DFT results

gaseous tetrafluorooxotungsten (WOF4), O atom (bonded to W), single molecule in vacuum by all-electron r2SCAN ΔSCF on r2SCAN+rVV10 geometries (remark: its lab check passed, but lacked some of these elements) => core-level O 1s binding-energy shift (relative to O bonded to 2 H in gaseous H2O) -0.24 eV